Calculated properties

Q: What does r²SCAN+rVV10 give for the ligand transfer F* + SiHCl(CH3)2 → Cl* + SiHF(CH3)2, which hands Cl to a top Si atom (originally bonded to 3 O and 1 F) on α-cristobalite SiO2(101) with 4.9 F per nm² (1.63 nm² cell)?
A: The zero-point correction to the activation barrier from the adsorbed state is -0.01 eV, the zero-point energy correction to the transition-state energy, relative to the separated reactants is 0.01 eV, the ΔZPE of adsorption before reaction is 0.02 eV and the difference in zero-point vibrational energy between the separated products and the separated reactants is -0.01 eV.

Q: What does r²SCAN-D4/SMD//B3LYP-D4 give for the aqueous cleavage of the Si-N bond of SiF3-NHSiH3 (a cluster model of silicon nitride) by water (helped by acetic acid) (3 additional explicit water molecules, 1 M etchant, associative pathway, not the lowest path found) (remark: this method missed its lab check; rough, as a constrained structure stands in for a saddle; ωB97M-V's Si-N barriers are far below those from measured etch rates)?
A: The Δ‡G at 25 °C (greatest increase from the reactants or any preceding local minimum) is 25.3 kJ mol⁻¹.

Task: estimate the r2SCAN meta-GGA result for an O atom (bonded to 3 In; 2.73 Å from the defect) at interstitial H (charge -1; as H on metal; nearest metals In at 1.9 Å, In at 2.0 Å, Ga at 2.8 Å, Ga at 3.0 Å and In at 3.1 Å) in amorphous multicomponent oxide with In, Ga and Zn cations in a mole ratio of 10:1:1 (remark: such values missed their lab check; a learned potential made the glass; usually not the lowest form at this charge).
Answer: ¹⁷O C_Q 4.87 MHz and electric-field-gradient (EFG) asymmetry η 0.24

Task: estimate the ωB97X-D3(BJ) result for gaseous W(OH)4⁻ (doublet, anion of: tetrahydroxotungsten).
Answer: charge on the W atom from Hirshfeld population analysis (HPA) 0.17 e, Hirshfeld q(OH) per ligand -0.29 e, Hirshfeld spin population on the W atom 0.81 and net Hirshfeld spin on each coordinated OH group 0.05

Task: estimate the HSE06 hybrid DFT result for a vacant Si site in hafnon (HfO₄Si) (charge -2, spin 1, about C2 symmetry, nucleus: O with 2 Hf at 1.93 to 1.98 Å, 2.58 Å from the atom with the most spin, mean of 2 alike) (remark: this charge is never the stable one).
Answer: isotropic ¹⁷O hyperfine constant A_iso -7.58 MHz, axial component of the ¹⁷O hyperfine tensor, (A∥ − A_iso)/2 -2.12 MHz, oxygen-17 quadrupole coupling constant (QCC) 1.74 MHz, EFG asymmetry (V_xx − V_yy)/V_zz 0.15, spin density integrated over the atom's Voronoi cell 0.033 electrons and local s-channel spin population (PAW-sphere projection) 0.002 electrons

Task: estimate the HSE06 hybrid DFT result for a vacant O site in OZn (net spin moment: 1 μB for charge +1, 0 μB for charge 0) (remark: one charge is never the lowest (negative U); such energies were too low in their lab check).
Answer: vertical emission energy for radiative electron capture at charge state +1 0.06 eV, vertical absorption energy for exciting an electron from the defect at charge 0 to the conduction band 2.25 eV, classical (Franck-Condon) emission energy for radiative hole capture at charge 0 0.29 eV and optical ionization energy (vertical) for hole detrapping from charge +1 2.48 eV

Q: What does r²SCAN on HSE06 geometries give for a F substitutional in cubic diamond (C) (charge +2, spin 1/2, about C3v symmetry, nucleus: C with 4 C at 1.53 to 1.57 Å, 2.31 Å from the atom with the most spin, mean of 3 alike)?
A: The spin density integrated over the atom's Voronoi cell is 0.012 electrons.

Task: estimate the DFT (PBEsol) result for an iridium film strained to the in-plane lattice constant of bare, tungsten-terminated WC(0001) (remark: the same calculation in r2SCAN+rVV10 missed its lab check on wetting).
Answer: layer 1 addition energy per atom, relative to the equilibrium bulk metal (negative: wets) -0.82 eV, energy cost per atom of growing monolayer 2 from strain-free bulk metal 0.70 eV, energy cost per atom of growing monolayer 3 from strain-free bulk metal 0.24 eV, excess surface energy of the monolayer-covered substrate over the bare substrate, bulk-metal reference -1.80 J/m^2 and mean adatom binding energy in the first ML, gas-phase atom reference (positive = bound) 9.20 eV

Task: estimate the RPBE//rev-vdW-DF2 result for AlH(CH₃)₂F adsorbed on Al-terminated RuAl(100) precovered with 13.0 F per nm² (1.07 nm² of surface per periodic cell) (remark: the same calculation in rev-vdW-DF2 missed its lab check on clean surfaces; the surface itself rearranges; the layer rearranges into a higher form than its reference, and a lower one may exist).
Answer: E_form using solid Al and CH₄, HF and H₂ gases as references 1.21 eV

Q: What does LAK on r²SCAN geometries give for an O vacancy (charge +1; the missing O was bonded to 2 In and 1 Ga; nearest metals In at 2.1 Å, In at 2.3 Å, Ga at 3.3 Å, In at 3.4 Å and In at 3.6 Å) in amorphous In-Ga mixed oxide with a molar In-to-Ga ratio of 1:1 (remark: not checked against measurements; a learned potential made the glass; it may ionize in a larger cell; this form is never the stable one in HSE06)?
A: The standard deviation of the full EPR spectrum due to In, Ga and H hyperfine splittings is 490.2 mT, the overall ESR hyperfine broadening from In, Ga and H nuclei (standard deviation σ, single dominant nucleus excluded) is 48.5 mT and the fractional spin participation ratio in a supercell of approximately 180 atoms is 0.038.

Q: What does rev-vdW-DF2 give for the reaction WO2Cl2(g) + 5/2 Si2H6(g) → WSi2(s) + SiCl2(g) + 2 SiO(g) + 15/2 H2(g) (remark: this method missed its lab check, putting depositions too far uphill)?
A: The electronic energy of reaction is 1.57 eV, the Gibbs free energy of reaction at 200 °C and 1 bar partial pressure of each gas is -2.58 eV, the Gibbs free energy of reaction at 300 °C and 1 bar partial pressure of each gas is -3.36 eV and the Gibbs free energy of reaction at 400 °C and 1 bar partial pressure of each gas is -4.15 eV.

Task: estimate the HSE06 hybrid DFT result for Hf incorporated on the Al sublattice in alpha-Al₂O₃ (net spin moment: 0 μB for charge +1, 1 μB for charge 0) (remark: from an extrapolated curve; such barriers missed their lab check, and real ones can be far lower).
Answer: electron capture barrier E_b (classical, CCD, initial charge state q = +1) 0.01 eV

Task: estimate the ωB97X-D3(BJ) result for gaseous LaCl3(OH2)⁻ (doublet, anion of: aquatrichlorolanthanum).
Answer: ∠(Cl–La–O)_max 175 °

Task: estimate the HSE06 on r²SCAN geometries result for an O atom (bonded to 1 In and 2 Ga; 3.07 Å from the defect) at an O vacancy (charge 0; the missing O was bonded to 1 In and 2 Ga; nearest metals In at 1.6 Å, Ga at 1.7 Å, Ga at 2.1 Å, Ga at 3.5 Å and Ga at 3.7 Å) in amorphous In-Ga-Zn oxide (In:Ga:Zn = 1:2:1) (remark: such values missed their lab check; a learned potential made the glass).
Answer: ¹⁷O C_Q 4.69 MHz

Task: estimate the r2SCAN meta-GGA result for a-InGaZnO (In:Ga:Zn = 5:1:6) with one O atom replaced by N (charge +1, as N bonded to an O, with O bonded to Zn at 1.95 Å, Zn at 2.09 Å, and N bonded to Zn at 1.89 Å, Ga at 1.90 Å, In at 2.22 Å) (remark: a learned potential made the glass).
Answer: oxygen–nitrogen bond length 1.491 Å, ω_max of the defect (harmonic, host fixed) 824 cm^-1, atoms-in-molecules (AIM) charge on that oxygen atom -0.85 e and atoms-in-molecules (AIM) charge on that nitrogen atom -0.89 e

Task: estimate the r²SCAN+rVV10 result for a freestanding (112)-oriented tetragonal Hf₀.₅Zr₀.₅O₂ (P42/nmc) thin film with a thickness of 8 cation layers (Miller indices referred to a 3.6 × 3.6 × 5.2 Å cell, alternating Hf and Zr planes, 3 HCl adsorbed per 37 Å² cell on each surface) (remark: not checked against measurements; it may have no barrier to the lower form; sensitive to the arrangement of H; only metastable; the k-mesh can miss a band edge).
Answer: ionisation energy (mean of both faces) 8.09 eV, average electron affinity (EA) of the top and bottom surfaces 4.41 eV and calculated VBM–CBM gap (counting any surface states) 3.7 eV

Q: What does r2SCAN meta-GGA give for cleavage fracture on (110) planes in SZn (space group F-43m) (interlayer spacing 1.91 Å at the cut, mixed Zn/S termination on both faces) (remark: on a k-mesh that may miss the band edges)?
A: The calculated band gap at a rigid opening of 1.05 Å is 2.29 eV, the calculated band gap at a rigid opening of 1.4 Å is 2.17 eV, the calculated band gap at a rigid opening of 1.9 Å is 2.08 eV, the calculated band gap at a rigid opening of 2.6 Å is 2.04 eV and the calculated band gap at a rigid opening of 3.6 Å is 2.08 eV.

Task: estimate the rev-vdW-DF2 result for the reaction Al(N(CH3)2)F* → AlF* + N(CH3)2* on Al-terminated Al3Ta(110) (remark: this method missed its lab check).
Answer: activation energy from the adsorbed reactant 1.11 eV

Q: What does r²SCAN-D4/SMD//B3LYP-D4 give for the solution-phase reaction HCl + Ge(OH)₃(OSiH₃) → SiH₃(OH) + GeCl(OH)₃ (solvent: water) (1 mol dm⁻³ in pure water, undissociated forms, no explicit solvent) (remark: checked against only a few measurements)?
A: The ΔG of reaction (25 °C) is -28.1 kJ mol⁻¹.

Q: What does r²SCAN ΔSCF on r²SCAN+rVV10 geometries give for a Hf atom (in C9H24HfN3; bonded to 3 N, and to Si of the surface) of the adsorbed product of the step Si-H* + Hf(NEtMe)4 → Si-Hf(NEtMe)3* + HNEtMe on Si0.5Ge0.5(100)-(2×1), with one H on each dimer atom (coverage 0.82 per nm²) (remark: not checked against measurements; one random arrangement of the alloy; the product may have lower forms; less sure for a transition metal in a compound)?
A: The Hf 4f7/2 core-level shift (CLS) referenced to Hf coordinated by 4 N in the free Hf(NEtMe)4 molecule is -0.12 eV, the initial-state part of the Hf 4f7/2 shift (relative to Hf bonded to 4 N in gaseous Hf(NEtMe)4) is 1.23 eV and the final-state (screening) part of the Hf 4f7/2 shift (relative to Hf bonded to 4 N in gaseous Hf(NEtMe)4) is -1.35 eV.

Task: estimate the LAK on r²SCAN geometries result for an O atom (neighbours Ga at 1.94 Å (which has 4 O), In at 2.10 Å (4 O), In at 2.11 Å (5 O); 3.02 Å from the defect) at an O vacancy (charge +1; the missing O was bonded to 3 In; nearest metals In at 1.8 Å, In at 2.0 Å, In at 2.2 Å, Zn at 3.2 Å and Zn at 3.4 Å) in amorphous InGaZnO₄ with a low mass density of 4.75 g cm⁻³ (remark: a learned potential made the glass; this form is never the stable one in HSE06).
Answer: l = 0 component of the spin population in the atom's PAW augmentation sphere 0.008 electrons and atomic p spin population (PAW sphere) 0.065 electrons

Task: estimate the r2SCAN meta-GGA result for O at the Σ3 (112)[1-10] symmetric tilt grain boundary in bcc Mo (substituting for Mo 0.2 Å from the boundary plane, one solute atom per 0.73 nm²) (remark: this method missed its lab check; the solute relaxes over 1 Å off that site).
Answer: segregation energy relative to an interstitial site in bulk Mo (negative = favorable segregation) -0.18 eV

Q: What does r2SCAN meta-GGA give for a free-standing 0.99 nm thick (001) film of Ru2Si (space group Pnma) (16 atomic layers, both faces Si-terminated and cut 0.24 Å above the next Ru layer, 300 K, current along [010]) (remark: not checked against measurements)?
A: The Sharvin conductance per unit width is 8.75 G₀/nm, the ballistic conductance per unit cross-sectional area is 0.687 ×10¹⁵ S/m², the conductance per unit cross section relative to bulk in the ballistic limit is 0.912 and the conductivity relative to bulk at the same constant relaxation time is 0.845.

Q: What does LC-ωPBE-D3(BJ)/SMD//B3LYP-D4 give for Si-Si scission by F⁻(aq) (Si model cluster: Si(SiH₃)₂(OH)-SiH₃) (no further explicit waters, etchant at 1 mol/L, associative path) (remark: this method missed its lab check; with so few waters the separated reactants lie too high, so the etchant seems too reactive)?
A: The ΔG(separated reactants → product complex) at 25 °C is -88.8 kJ mol⁻¹.

Q: What does ωB97M-V//ωB97X-D3(BJ) give for gaseous Si(OEt)2 (name: diethoxosilicon) (remark: more diffuse functions might bind the anion more; the ion is at best metastable)?
A: The Si 3p AO contribution to the excess-electron MO (optimized anion) is 79 %, the O 2p AO contribution to the excess-electron MO (optimized anion) is 9 %, the contribution from outside the free atoms' occupied shells to the extra electron's orbital in the optimised anion is 10 % and the r.m.s. radius of the attached electron's orbital in the geometry-optimised anion is 2.6 Å.

Q: What does LAK on r²SCAN geometries give for a Ga atom (neighbours O at 1.86, 1.93, 1.96 and 2.04 Å; nearest metal Zn at 2.90 Å; 1.7 Å from the defect) at an O vacancy (charge +1; the missing O was bonded to 3 In and 1 Ga; nearest metals Ga at 1.7 Å, In at 2.2 Å, In at 2.5 Å, In at 2.9 Å and In at 3.4 Å) in amorphous multicomponent oxide with In, Ga and Zn cations in a mole ratio of 3:1:1 (remark: a learned potential made the glass; this form is never the stable one in HSE06)?
A: The l = 0 component of the spin population in the atom's PAW augmentation sphere is 0.040 electrons, the atomic p spin population (PAW sphere) is 0.053 electrons and the spin-up minus spin-down d occupation in the atom's PAW sphere is 0.010 electrons.

Task: estimate the r²SCAN-D4//ωB97X-D3(BJ) result for the gas-phase dissociative ionization e⁻ + NiCl2(NCMe) → NiCl2 + MeCN⁺ + 2 e⁻ (NCMe: acetonitrile) (remark: not checked against measurements).
Answer: 0 K thermochemical limit for the reaction 12.62 eV

Q: What does scalar-relativistic LDA give for an isolated pair of neutral Hf and Au atoms (lowest electronic state found, relative to the separate atoms) (remark: not checked against measurements; lacks spin-orbit coupling, which matters here)?
A: The interaction energy ΔE_int at 1.8 Å is 3.435 eV, the interaction energy ΔE_int at 2 Å is -1.509 eV and the interaction energy ΔE_int at 2.2 Å is -3.412 eV.

Task: estimate the rev-vdW-DF2 result for the transition state for diffusion of N into the ferromagnetic Co(0001) surface (2.1 nitrogen atoms nm⁻², on the path linking the energetically preferred shallow (≤ 2.15 Å) and deeper (2.15–4.3 Å) subsurface positions).
Answer: N vibrational frequency (lower of two transverse modes, frozen lattice) 752 cm^-1 and N vibrational frequency (higher of two transverse modes, frozen lattice) 753 cm^-1

Task: estimate the r2SCAN meta-GGA result for a-In₂O₃:O_i (remark: a learned potential made the glass; not checked against measurements, and a related check on crystals missed).
Answer: σ of ε(0/-2) over sites 0.27 eV and std. dev. among sites of the 0/-2 transition energy level w.r.t. the VBM 0.31 eV

Q: What does optB86b-vdW on r²SCAN geometries give for In migration by the vacancy mechanism in TiAl3 (space group I4/mmm) (on Al's site, paired with a vacancy of Al, rich limits set by the pure elements or spontaneous vacancies, ignoring other compounds) (remark: the same calculation in r2SCAN missed its lab check; an upper bound; diffusion in real samples may be far faster)?
A: The activation energy for diffusion including vacancy formation in the titanium-rich limit is 2.47 eV and the activation energy for diffusion including vacancy formation in the aluminum-rich limit is 3.01 eV.

Q: What does r²SCAN+rVV10 give for Cl atom adsorbed on bare InAs(110) (adsorbate loading of 0.64 per nm²) (remark: a self-trapped state could be lower; the gap nearly closes, so it's sensitive to the cell and method)?
A: The Q_Bader(adsorbate), net is -0.65 e, the vacuum energy level shift on adsorption is 0.49 eV and the adsorbate spin magnetic moment from Hirshfeld partitioning (absolute value) is 0.02 μ_B.